{"compound": "Cs2SrSnTe4", "space_group": "I-42m", "method": "GGA-PBEsol", "Θ_D (elastic) [K]": 93.65}
{"compound": "Ru3As10P2", "space_group": "P-1", "method": "GGA-PBEsol", "remark": "doubtful", "hole eff. mass (directional harmonic avg.) [m_e]": 0.481}
{"compound": "Li2SnPbSe3", "space_group": "Cm", "method": "optB88-vdW", "ΔE_f [eV/atom]": -0.85}
{"compound": "ordered TaSe0.75S1.25", "space_group": "Cm", "method": "HSE06+D3(BJ)", "calculated bandgap [eV]": 0.00}